According to RPBE on r2SCAN+rVV10 geometries, a shorted capacitor of polar (Pca21) Hf0.5Zr0.5O2 (001) on Ti-ended TiN(111) and under Ta-ended TaN(111) (8 cation planes thick, ordered alloy, rock-salt TiN and rock-salt TaN strained to fit the film, abrupt single-domain model, polarization counted from cubic fluorite) (remark: not checked against measurements; an electrode reconstructed) has a difference between the polarities in the two interfaces' mean electron barrier (polarized up minus down) of 0.67 eV and an energy difference between the polarities (polarized up minus down) of -0.46 J/m².

According to r2SCAN+rVV10, a shorted capacitor of wurtzite Al0.67Sc0.33N (0001) on Pt(111) and under Ti(0001) (8 cation planes thick, ordered alloy with zigzag chains of the rarer cation, fcc Pt and hcp Ti strained to fit the film, single domain) (remark: not checked against measurements; an electrode reconstructed; an interface reacted) has a difference between the polarities in the two interfaces' mean electron barrier (polarized up minus down) of -0.49 eV, an energy difference between the polarities (polarized up minus down) of 2.58 J/m² and a voltage on the top electrode that makes both polarities equally stable (to first order) of -1.20 V.

According to PBEsol on r2SCAN+rVV10 geometries, a shorted capacitor of polar (Pca21) Hf0.5Zr0.5O2 (001) between O-ended RuO2(100) electrodes (8 cation planes thick, ordered alloy, rutile RuO2 strained to fit the film, abrupt single-domain model, polarization counted from cubic fluorite, with 1/2 H added for each outermost cation at its top interface) (remark: not checked against measurements; an electrode reconstructed; sensitive to spin) has a difference between the polarities in the two interfaces' mean electron barrier (polarized up minus down) of 0.35 eV.

According to r2SCAN+rVV10, a short-circuited Ir(111)/Hf0.5Zr0.5O2(111)/Ir(111) capacitor with the film in the ferroelectric Pca2_1 phase (6 cation planes thick, ordered alloy, fcc Ir strained to fit the film, abrupt single-domain model, polarization counted from cubic fluorite, with 1/2 F added for each outermost cation at its top interface) (remark: not checked against measurements) has a difference between the polarities in the two interfaces' mean electron barrier (polarized up minus down) of 0.01 eV, an energy difference between the polarities (polarized up minus down) of -0.52 J/m² and a voltage on the top electrode that makes both polarities equally stable (to first order) of 0.75 V.

At the PBEsol on r2SCAN+rVV10 geometries level, a shorted metal-ferroelectric-metal structure of Pca2_1 Hf0.5Zr0.5O2(001) with W(110) as top and bottom electrodes (8 cation monolayers, chemically ordered alloy, epitaxially strained bcc W, ideal abrupt monodomain, nonpolar reference cubic fluorite, Nb substituted for the electrode metal in the plane next to the film at the top interface) (remark: not checked against measurements) shows a difference between the polarities in the two interfaces' mean electron barrier (polarized up minus down) of -0.24 eV and an energy difference between the polarities (polarized up minus down) of 0.62 J/m².

At the r2SCAN+rVV10 level, a shorted metal-ferroelectric-metal structure of Pca2_1 ZrO2(111) with Ru(0001) as top and bottom electrodes (6 cation planes thick, hcp Ru strained to fit the film, abrupt single-domain model, polarization counted from cubic fluorite, with 1/2 O removed and 1/2 F added for each outermost cation at its top interface) (remark: not checked against measurements) shows a difference between the polarities in the two interfaces' mean electron barrier (polarized up minus down) of 0.02 eV, an energy difference between the polarities (polarized up minus down) of -0.11 J/m² and a voltage on the top electrode that makes both polarities equally stable (to first order) of 0.16 V.

According to PBEsol on r2SCAN+rVV10 geometries, (001)-oriented polar orthorhombic Hf0.5Zr0.5O2 (space group Pca2_1) between short-circuited titanium-terminated TiN(111) electrodes (8 cation planes thick, ordered alloy, rock-salt TiN strained to fit the film, abrupt single-domain model, polarization counted from cubic fluorite, with 1/6 O removed for each outermost cation at its top interface) (remark: not checked against measurements; a band edge is near the Fermi level in r2SCAN+rVV10, so carriers may spill into the film; electrons in the film probably pin an interface's barrier) has a difference between the polarities in the two interfaces' mean electron barrier (polarized up minus down) of -0.04 eV.

According to RPBE on r2SCAN+rVV10 geometries, (001)-oriented polar orthorhombic Hf0.5Zr0.5O2 (space group Pca2_1) between short-circuited tantalum-terminated TaN(111) electrodes (8 cation planes thick, ordered alloy, rock-salt TaN strained to fit the film, abrupt single-domain model, polarization counted from cubic fluorite, with 1 O removed for each outermost cation at its top interface) (remark: not checked against measurements; an electrode reconstructed) has a difference between the polarities in the two interfaces' mean electron barrier (polarized up minus down) of -0.88 eV and an energy difference between the polarities (polarized up minus down) of 0.11 J/m².

At the PBEsol on r2SCAN+rVV10 geometries level, a shorted capacitor of tetragonal (P4mm) PbZr0.5Ti0.5O3 (001) between Cu(001) electrodes (16 cation planes thick, ending in (Zr,Ti)O2 below and PbO above, ordered alloy, fcc Cu strained to fit the film, single domain) (remark: not checked against measurements; an interface reacted; a band edge may be pinned at the Fermi level) shows a difference between the polarities in the two interfaces' mean electron barrier (polarized up minus down) of 0.47 eV.

At the PBEsol on r2SCAN+rVV10 geometries level, a shorted capacitor of polar (Pca21) Hf0.5Zr0.5O2 (001) on Ti-ended TiN(111) and under Mo(110) (8 cation planes thick, ordered alloy, rock-salt TiN and bcc Mo strained to fit the film, abrupt single-domain model, polarization counted from cubic fluorite) (remark: not checked against measurements) shows a difference between the polarities in the two interfaces' mean electron barrier (polarized up minus down) of 0.34 eV and an energy difference between the polarities (polarized up minus down) of -0.48 J/m².